We ran r2SCAN on a neutral native arsenic interstitial in As1 In2 N1 (P1, no. 1) (24-atom cell, from the pure elements) (remark: doubtful) and found that its E_form is 2.5 eV.
We ran MACE-MPA-0+D3(BJ) (machine-learned potential) on a neutral Cu interstitial in AgSe2O5 (P-1) (32-atom cell, from the pure elements) (remark: doubtful: it relaxed to a cell whose proportions differ from the given one's by over 8%) and found that its E_form is -0.2 eV.